Calculated properties

When trigonal As3 Ca2 In4 P1 (P3m1, trigonal) is calculated with G0W0 from r2SCAN (with r2SCAN's spin-orbit coupling added), the theoretical minimum direct band gap (G0W0+SOC) is 0.87 eV and the lowest direct bandgap relative to the fundamental bandgap (one-shot GW with spin-orbit interaction) is 0.00 eV.
When rhombohedral Be1 N2 W1 (R3m, rhombohedral) is calculated with G0W0 from r2SCAN (with r2SCAN's spin-orbit coupling added), the theoretical minimum direct band gap (G0W0+SOC) is 1.82 eV and the lowest direct bandgap relative to the fundamental bandgap (one-shot GW with spin-orbit interaction) is 0.21 eV.
We ran G0W0 from r2SCAN (with r2SCAN's spin-orbit coupling added) on triclinic Re1 S4 Tc1 Tl2 (P1, triclinic) and found that its theoretical minimum direct band gap (G0W0+SOC) is 1.68 eV and its lowest direct bandgap relative to the fundamental bandgap (one-shot GW with spin-orbit interaction) is 0.17 eV.
When defect chalcopyrite CdAl2S4 (I-4, tetragonal) is calculated with G0W0 from r2SCAN (with r2SCAN's spin-orbit coupling added), the theoretical minimum direct band gap (G0W0+SOC) is 4.70 eV and the lowest direct bandgap relative to the fundamental bandgap (one-shot GW with spin-orbit interaction) is 0.04 eV.
We ran G0W0 from r2SCAN (with r2SCAN's spin-orbit coupling added) on MoSiP4 (R3m) and found that its theoretical minimum direct band gap (G0W0+SOC) is 0.73 eV and its lowest direct bandgap relative to the fundamental bandgap (one-shot GW with spin-orbit interaction) is 0.14 eV.
When Ca3As2O6 (P21/c) is calculated with G0W0 from r2SCAN (with r2SCAN's spin-orbit coupling added), the theoretical minimum direct band gap (G0W0+SOC) is 6.00 eV and the lowest direct bandgap relative to the fundamental bandgap (one-shot GW with spin-orbit interaction) is 0.02 eV.
When tetragonal O6 Sr1 Ta2 (P4/mmm, tetragonal) is calculated with G0W0 from r2SCAN (with r2SCAN's spin-orbit coupling added), the theoretical minimum direct band gap (G0W0+SOC) is 4.57 eV and the lowest direct bandgap relative to the fundamental bandgap (one-shot GW with spin-orbit interaction) is 0.59 eV.
When monoclinic In6 Se4 Te11 (Cm, monoclinic) is calculated with G0W0 from r2SCAN (with r2SCAN's spin-orbit coupling added), the theoretical minimum direct band gap (G0W0+SOC) is 1.79 eV and the lowest direct bandgap relative to the fundamental bandgap (one-shot GW with spin-orbit interaction) is 0.10 eV.
When tetragonal Ga2 Mg3 P4 (I-42m, tetragonal) is calculated with G0W0 from r2SCAN (with r2SCAN's spin-orbit coupling added), the theoretical minimum direct band gap (G0W0+SOC) is 1.72 eV and the lowest direct bandgap relative to the fundamental bandgap (one-shot GW with spin-orbit interaction) is 0.00 eV.
We ran G0W0 from r2SCAN (with r2SCAN's spin-orbit coupling added) on monoclinic Hf1 O6 Te2 (P21/c, monoclinic) and found that its theoretical minimum direct band gap (G0W0+SOC) is 5.21 eV and its lowest direct bandgap relative to the fundamental bandgap (one-shot GW with spin-orbit interaction) is 0.00 eV.
We ran G0W0 from r2SCAN (with r2SCAN's spin-orbit coupling added) on hexagonal Cs2 Mo3 S3 Se3 W3 (P-6, hexagonal) and found that its theoretical minimum direct band gap (G0W0+SOC) is 0.44 eV and its lowest direct bandgap relative to the fundamental bandgap (one-shot GW with spin-orbit interaction) is 0.00 eV.
When orthorhombic As1 B2 P1 (Pna21, orthorhombic) is calculated with G0W0 from r2SCAN (with r2SCAN's spin-orbit coupling added), the theoretical minimum direct band gap (G0W0+SOC) is 1.99 eV and the lowest direct bandgap relative to the fundamental bandgap (one-shot GW with spin-orbit interaction) is 0.01 eV.